We ran hybrid DFT (HSE06) on Hf3Zr3Ta2N2 (space group Fmmm) and found that its calculated E_g is 0.00 eV.